First-principles data

Ba4Zn4Pb3Sb4 in P-42m; DFT-r2SCAN; ΔH_f: -0.56 eV/atom
(C2H8N)2(Br2)Br2 in Pbam; revPBE+D3; ΔH_f: -0.26 eV/atom
CrNi7C in F-43m; DFT-PBE; ΔH_f: 0.07 eV/atom
Ba2NiIrO6 in Fm-3m; DFT-r2SCAN; ΔH_f: -1.92 eV/atom
Y3Hg2 in P4/mbm; DFT-r2SCAN; ΔH_f: -0.50 eV/atom
K2SrWO5 in C2; DFT-r2SCAN; ΔH_f: -2.40 eV/atom
Cd2SiTe4 in P-42m; HSEsol; ΔH_f: -0.32 eV/atom
Sr2YCu2NbO8 in P4/mmm; DFT-r2SCAN; ΔH_f: -2.60 eV/atom
niobium iron antimonide in F-43m; DFT-r2SCAN; ΔH_f: -0.26 eV/atom
CoZn in Pm-3m; DFT-PBE; ΔH_f: 0.05 eV/atom
Na4LiF5 in C2/m; DFT-PBE; ΔH_f: -2.73 eV/atom
NbW8Mo in R3m; DFT-r2SCAN; ΔH_f: -0.03 eV/atom